SrCa2Zn in Immm; r2SCAN; plasma frequency: 3.20 eV; rms Fermi velocity: 4.22 ×10⁵ m/s; resistivity times mean free path: 22.7 ×10⁻¹⁶ Ω m²; lowest plasma frequency: 2.96 eV; highest plasma frequency: 3.34 eV; resistivity times mean free path along best axis: 21.2 ×10⁻¹⁶ Ω m²
SrAg2AsS4 in I222, no. 23; r2SCAN; plasma frequency: 0.36 eV; rms Fermi velocity: 1.75 ×10⁵ m/s; resistivity times mean free path: 772 ×10⁻¹⁶ Ω m²; lowest plasma frequency: 0.25 eV; highest plasma frequency: 0.43 eV; resistivity times mean free path along best axis: 533 ×10⁻¹⁶ Ω m²
LaCePd6 in P4/mmm, no. 123; r2SCAN; plasma frequency: 2.84 eV; rms Fermi velocity: 3.18 ×10⁵ m/s; resistivity times mean free path: 27.7 ×10⁻¹⁶ Ω m²; lowest plasma frequency: 2.54 eV
Ba3Ag2 in R-3, no. 148; r2SCAN; plasma frequency: 1.69 eV; rms Fermi velocity: 2.15 ×10⁵ m/s; resistivity times mean free path: 40.1 ×10⁻¹⁶ Ω m²; lowest plasma frequency: 1.67 eV; highest plasma frequency: 1.75 eV; resistivity times mean free path along best axis: 37.0 ×10⁻¹⁶ Ω m²
CuSF in P-1; r2SCAN; plasma frequency: 2.70 eV; rms Fermi velocity: 4.05 ×10⁵ m/s; resistivity times mean free path: 29.7 ×10⁻¹⁶ Ω m²; lowest plasma frequency: 1.44 eV; highest plasma frequency: 3.35 eV; resistivity times mean free path along best axis: 20.2 ×10⁻¹⁶ Ω m²